Calculated properties

formula	symmetry	system	functional	remark	result
am-Ga₂O₃	-	Ga atom (bonded to 5 O; 3.97 Å from the defect) at an O vacancy (charge +2; the missing O was bonded to 3 Ga; nearest metals Ga at 2.1 Å, Ga at 2.1 Å, Ga at 2.3 Å, Ga at 2.7 Å and Ga at 3.1 Å)	DFT (r2SCAN)	not checked against measurements; a learned potential made the glass; without the cell's charged background, about 0.2 eV higher per unit of positive charge; with the core hole its sign may differ	Ga 1s binding energy shift without final-state effects, relative to the Ga average in the defect-free film 0.51 eV; initial-state Ga 1s core-level shift (CLS) from the same atom's binding energy in the pristine structure -0.03 eV
insertion reaction RhH(CO)₄ + SiH₂ → Rh(SiH₃)(CO)₄ in the gas phase	-	-	ωB97X-D3(BJ)	-	q(Rh) (Hirshfeld, product) 0.15 e; q(Si) (Hirshfeld, product) 0.13 e
a-InGaO (In:Ga = 1:1)	-	O atom (neighbours Ga at 1.92 Å (which has 5 O), In at 2.15 Å (6 O), In at 2.22 Å (6 O), In at 2.28 Å (6 O)), quenched structure 1, no defects, broadening of 1 eV, energy axis shifted so the ZnO peak matches experiment	LAK with a full core hole on r2SCAN geometries	not checked against measurements; a learned potential made the glass	peak absorption cross section at the oxygen K edge (1st peak out of 3) 0.81 Mb; σ_abs at O K-edge peak 2 of 3 0.78 Mb; maximum cross-section of the 3rd of 3 peaks in the O K-edge absorption spectrum 0.87 Mb
gas-phase reaction VOCl3 → VCl3 + O	-	-	a collision-limit estimate on CCSD(T)//PBE0-D3(BJ)	not checked against measurements; the program warned about an electronic state	upper limit of log10 k∞ (k∞ in s⁻¹) at 200 °C -44.8; upper limit of log10 k∞ (k∞ in s⁻¹) at 300 °C -33.8; upper limit of log10 k∞ (k∞ in s⁻¹) at 400 °C -26.1
a-HfO₂ (6.7 OH/nm²)	-	methoxo(methyl)bis(methylcyclopentadienyl)hafnium adsorbed on a full inhibitor layer of aniline (bound by aniline + OH* → C6H6N* + H2O; 4.2 per nm²), 1.19 nm² supercell	r2SCAN+rVV10	one patch of a glass that a learned potential made	shortest Hf–H distance between the molecule and an inhibitor (Hf in the molecule, H in the inhibitor) 3.28 Å; vertical distance of the precursor's Hf above the undisturbed layer's highest heavy atom 1.6 Å; Bader charge of the adsorbate -0.01 e
InGaZnO₄ in non-crystalline form	-	reaction In-O + H2O → In-OH + H-O of one molecule with one In-O bond, at one 2.09 Å bond picked as typical, with the attacked In bonded to 5 O, and the leaving O to 1 Ga, 1 Zn and 1 In at angles of 102° and 137° to the bond	transition-state theory on r2SCAN+rVV10	not checked against measurements; a learned potential made the glass; other bonds change too; may be several orders of magnitude too high; the search is unsure in glasses with a metal; rough, as the saddle's unstable mode wasn't resolved; the attacked bond doesn't fully break; no tunnelling or back reaction	common logarithm of the rate per bond in s⁻¹ at sorption equilibrium with 1 bar of gas at 25 °C -15.3
SiBr* → Br* + Si* on Mo(321)	-	-	RPBE//rev-vdW-DF2	not checked against measurements	reaction energy E_rxn, non-interacting separate adsorbates -1.94 eV
amorphous In-Ga-Zn oxide (In:Ga:Zn = 2:1:2)	-	O atom (neighbours Ga at 1.89 Å (which has 5 O), Zn at 1.94 Å (4 O), Zn at 1.94 Å (4 O); 3.45 Å from the defect) at interstitial H (charge -1; as H on metal; nearest metals Zn at 1.6 Å, In at 2.1 Å, Zn at 2.5 Å, Ga at 2.5 Å and Zn at 3.2 Å)	LAK on r2SCAN geometries	such values missed their lab check; a learned potential made the glass; usually not the lowest form at this charge; includes a lasting rearrangement of the glass; the sign means little, as η is near 1	¹⁷O quadrupole coupling C_Q (eQV_zz/h) 3.00 MHz; quadrupole asymmetry parameter η 0.92
SiI₂ adsorbed on the Si-terminated TiSi(210) surface (b < c < a)	-	-	detailed balance with unit sticking on RPBE//rev-vdW-DF2	the same calculation in rev-vdW-DF2 missed its lab check on binding energies; a bond is so stretched that an adsorbate may be little more than its pieces	log10 of the thermal desorption rate constant k_des in s⁻¹ at 200 °C -0.5; log10 of the thermal desorption rate constant k_des in s⁻¹ at 300 °C 2.5; log10 of the thermal desorption rate constant k_des in s⁻¹ at 400 °C 4.6
amorphous Ga-Zn oxide (Ga:Zn = 1:2)	-	Zn atom (bonded to 4 O; 2.93 Å from the defect) at an O vacancy (charge 0; the missing O was bonded to 2 Ga and 1 Zn; nearest metals Ga at 1.6 Å, Ga at 1.6 Å, Zn at 2.9 Å, Zn at 3.4 Å and Zn at 3.4 Å)	HSE06 on r2SCAN geometries	such values missed their lab check; a learned potential made the glass; includes a lasting rearrangement of the glass	C_Q (e²qQ/h) of ⁶⁷Zn 11.0 MHz
V₂GeC	P6₃/mmc	r2SCAN-optimized geometry	LAK + Boltzmann transport with a constant mean free path	the same calculation in r2SCAN missed its lab check; the mean Hall coefficient's sign depends on the scattering that is assumed	ordinary Hall coefficient for B ∥ a and ωcτ ≪ 1 at 295 K (RH < 0 for electrons) -1.79 ×10⁻¹⁰ m³/C; ordinary weak-field Hall coefficient at 295 K with the field along the c axis (negative for electron-like carriers) -0.430 ×10⁻¹⁰ m³/C; orientationally averaged weak-field ordinary Hall coefficient at 295 K -1.34 ×10⁻¹⁰ m³/C
AlN(0001), with NH2 on three in four of the top Al atoms and NH3 on the rest, after adsorbing 8.0 HF per nm²	-	1.00 nm² cell	r2SCAN+rVV10	the polar slab has an unscreened field	number of back bonds broken in the simulation cell 0.0
the Σ31 (651)[-111] symmetric tilt grain boundary in fcc Cu	-	-	DFT (PBEsol)	the same calculation in r2SCAN missed its lab check	GB energy 0.825 J/m2
bare Si(100), with buckled dimers (p(2×2))	-	Cl atom (bonded to Si of the surface; one of 2 alike) of reacted SOCl2 (split into OS (on Si) and 2 × Cl (on Si)), coverage 0.85 per nm²	r2SCAN on r2SCAN+rVV10 geometries	other products may be lower	atoms-in-molecules (AIM) charge on Cl in the ground state -0.75 e; net Bader charge of the core-ionized chlorine atom, core-hole charge included -0.02 e; adsorbate Bader electron gain in the core-hole state (overstates charge transfer) 0.23; range of initial-state Cl 2p3/2 core-level shifts among like atoms (max − min) 0.07 eV
Ni₃Y₂Si₅	Ibam	r2SCAN-optimized geometry with lattice parameters c < a < b	r2SCAN+SOC + Boltzmann transport with a constant mean free path	not checked against measurements	transverse orbital magnetoresistance ratio averaged over three axes for field times mean free path of 100 T nm 4.3 %; transverse orbital magnetoresistance ratio averaged over three axes for field times mean free path of 1000 T nm 95 %; orbital LMR at B × MFP = 100 T nm (mean of three axes) 1.9 %; orbital LMR at B × MFP = 1000 T nm (mean of three axes) 33 %
4H-silicon carbide	-	Oᵢ–Nᵢ pair, 4H polytype, charge 0, spin 1/2, about Cs symmetry, nucleus: O with 1 C at 1.36 Å and 3 Si at 1.81 to 2.10 Å, part of the defect, 2.11 Å from the atom with the most spin	r2SCAN on HSE06 geometries	this charge is never the stable one	electric quadrupole interaction constant eQV_zz/h of O-17 -7.63 MHz; atomic spin population (Voronoi partitioning) 0.082 electrons
diamond-cubic Ge	Fd-3m	interstitial Ge, net spin 0 μB at charge +2 and 1 μB at charge +1	DFT (r2SCAN)	one charge is never the lowest (negative U); one vibration describes it poorly; one charge would lose its carrier to a band; such values missed their lab check	dimensionless Huang–Rhys coupling constant S for the defect relaxing in charge state +2 from its charge +1 geometry 55; effective phonon energy at charge +2, +2/+1 configuration coordinate 17 meV; effective phonon energy at charge +1, +2/+1 configuration coordinate 10 meV
the gas-phase reaction Si(CH3)3(OCH3) + Si(NH2)4 → Si(CH3)3(NH2) + Si(NH2)3(OCH3)	-	second reactant: a molecular model of an amino group; surface modeled: silicon nitride	transition-state theory with Eckart tunneling on r2SCAN-D4//ωB97X-D3(BJ)	not checked against measurements; part of the path wasn't followed, so the barrier may be higher	log₁₀ of the second-order rate constant (cm³ molecule⁻¹ s⁻¹) in the infinite-pressure limit at 100 °C -28.7; log₁₀ of the second-order rate constant (cm³ molecule⁻¹ s⁻¹) in the infinite-pressure limit at 200 °C -26.2; log₁₀ of the second-order rate constant (cm³ molecule⁻¹ s⁻¹) in the infinite-pressure limit at 300 °C -24.5; log₁₀ of the second-order rate constant (cm³ molecule⁻¹ s⁻¹) in the infinite-pressure limit at 400 °C -23.3
gaseous MoF5(SH)	-	name: pentafluoro(sulfanyl)molybdenum	ωB97M-V without VV10//ωB97X-D3(BJ)	-	electric dipole moment 2.25 D
amorphous Si₃N₄ surface with 4.3 NH₂ nm⁻² and 4.3 NH nm⁻²	-	reaction [C5H7O2]* + RuCpEt(CO)2 → [C5H7O2]Ru(C5H5)Et(CO)* + CO (RuCpEt(CO)2 = dicarbonyl(cyclopentadienyl)(ethyl)ruthenium) at a full inhibitor layer of acetylacetone (enol) (bound by Hacac + NH2* → C5H7O2* + NH3; 3.4 per nm²), less one molecule per cell,, 1.16 nm² supercell	HSE06-D3(BJ)//r2SCAN+rVV10	not checked against measurements; its edge-sharing tetrahedra may be unusually reactive; one patch of a glass that a learned potential made; the slab has a lower form	ΔE, separated reactants → adsorbed products 0.89 eV
lanthanum–aluminum co-doped tetragonal Hf₀.₅Zr₀.₅O₂ (P42/nmc), on 6.25% and 6.25% of cation sites respectively, with 3.12% of O sites vacant as compensation	-	0 GPa, Hf₁₄Zr₁₄La₂Al₂O₆₂ quasirandom supercell, single configuration	hybrid DFT (HSE06)	not checked against measurements; the tetragonal cell is distorted, and is tetragonal only on average	average high-frequency dielectric constant ε∞ 4.43
Al at the (221)[1-10] Σ9 STGB of fcc Rh	-	dopant on Rh site, 1.15 dopant atoms/nm²	r2SCAN + Landauer transport	this method missed its lab check on pure metals' clean boundaries; may not be converged	excess specific resistance relative to the clean boundary 0.059 fΩ m²; areal resistance 0.463 fΩ m²; mean probability of electron backscattering at the interface 51.1 %; G/A (Landauer) 1.103 ×10¹⁵ S/m²
rock salt Zn0.67Mg0.33O with uncompensated vacancies on 6.25% of the O sites	-	stress-free, one quasi-random Zn32Mg16O45 cell	DFT (r2SCAN)	the same calculation in HSE06 missed its lab check	calculated VBM–CBM gap (counting any defect levels) 1.1 eV
D513 Ni2Al3(11-20) under a thin melt-quenched Al2O3 layer	-	layer areal density 52 atoms/nm², average of 2 samples, 135 Å² in-plane cell	DFT (r2SCAN)	not checked against measurements; a learned potential made the layer	fraction of reflected electrons with conserved in-plane wavevector 0.46; R_inter (fraction of electrons reflected into another band) 0.53